DFT results

Calculations on B2 TiIr (12 GPa) with r2SCAN (remark: doubtful) yield a mean carrier speed at the Fermi energy of 3.041 10⁵ m/s.

Calculations on CoNi₃Al₄ (space group P4/mmm) with HSE06 yield a volume per atom of 11.8 Å³ per atom.

With r2SCAN, we obtain for Co₃Pd₂Si₅ (space group P4/mmm) a second-order elastic constant C33 of 251.0 GPa, a second-order elastic constant C44 of 19.71 GPa, a ν_VRH of 0.431, a longitudinal sound velocity vl (polycrystalline) of 5.689 km/s, a S-wave velocity of the polycrystalline material of 1.983 km/s and a ΘD (elastic) of 295.1 K.

Calculations on Ga₆SeTe₈ (space group P3m1) with LDA (remark: doubtful: it includes the strain energy of another functional's geometry) yield a formation energy from the elements of -0.21 eV/atom.

With PBE0, we obtain for ordered LiIn₀.₅Al₀.₅S₀.₅Se₁.₅ (space group P1) a calculated VBM–CBM gap of 4.03 eV.

With LAK, we obtain for Li2CdIn (space group F-43m) (remark: doubtful: it includes the strain energy of another functional's geometry) a formation energy from the elements of -0.30 eV/atom.

Calculations on TiGeO₄ (space group I4̄) ((001) in-plane biaxial strain of +1.5%) with rigid-ion Morse (force field) (remark: doubtful) yield a volume per atom of 22.2 Å³ per atom.

With PBEsol, we obtain for Sc₅CuSe₆S₂ (space group R3m) ((0001) in-plane biaxial strain of -1%) a volume per atom of 22.4 Å³ per atom.